Simulation summary

When monoclinic Ni4AgSb (space group C2/m) is calculated with PBEsol (remark: without LO-TO splitting), the ω_max(Γ) is 253 cm^-1.
We ran HSE06 on cubic Ta3NbCo4Ge4 (space group P-43m) (uniaxial strain ε = -0.5% along [110]) (remark: without LO-TO splitting) and found that its ω_max(Γ) is 326 cm^-1.
When cubic CdSe (space group Fm-3m) (+2% (001) biaxial strain, out-of-plane dimension fixed) is calculated with HSE12 (remark: without LO-TO splitting), the ω_max(Γ) is 86 cm^-1. When unstrained CdSe (P63mc) is measured, the zone-centre TO phonon is 20.6 meV (300 K).
When D0a TiCu3 (uniaxial strain ε = -3% along [010]) is calculated with PBEsol (remark: without LO-TO splitting), the ω_max(Γ) is 279 cm^-1.
When Ta2Pb (space group I4/mmm) (-3.6% biaxial strain in the (110) plane) is calculated with LDA (remark: without LO-TO splitting), the ω_max(Γ) is 189 cm^-1.
We ran SevenNet-0 (machine-learned potential) on La5LuIn2N2 (space group I4/mmm) (remark: without LO-TO splitting) and found that its ω_max(Γ) is 429 cm^-1.
When Ta2O5 (space group C2/m) (-2% biaxial strain in the (100) plane) is calculated with r²SCAN (remark: without LO-TO splitting), the ω_max(Γ) is 1031 cm^-1.
When tetragonal HgAl2Te4 (space group I-4) is calculated with PBEsol (remark: without LO-TO splitting), the ω_max(Γ) is 327 cm^-1.
When K2NiF4-type Ca2SiO4 (+2% (100) biaxial strain) is calculated with rev-vdW-DF2 (remark: without LO-TO splitting), the ω_max(Γ) is 782 cm^-1.
When CdSiP2 chalcopyrite (uniaxial strain ε = +1.5% along [100]) is calculated with PET-OMAD-S (machine-learned potential) (remark: without LO-TO splitting), the ω_max(Γ) is 470 cm^-1.
When trigonal SrGeSeO6 (space group P312) is calculated with PBEsol (remark: without LO-TO splitting), the ω_max(Γ) is 710 cm^-1.
When rhombohedral MgZnSSe (space group R3m) (+3% (10-10) biaxial strain) is calculated with PBEsol (remark: without LO-TO splitting), the ω_max(Γ) is 362 cm^-1.
When CdNbNi2 (space group P4/mmm) (on the lattice of CdNbPt2) is calculated with PBEsol (remark: without LO-TO splitting), the ω_max(Γ) is 197 cm^-1.
When hexagonal HfWS2Te2 (space group P-6m2) is calculated with vdW-DF2 (remark: without LO-TO splitting), the ω_max(Γ) is 352 cm^-1.
When trigonal BeS (space group P-3m1) is calculated with optB86b-vdW (remark: without LO-TO splitting), the ω_max(Γ) is 584 cm^-1.
When tetragonal NaCa3Zn2 (space group P4mm) is calculated with PET-OMat-S (machine-learned potential) (remark: without LO-TO splitting), the ω_max(Γ) is 162 cm^-1.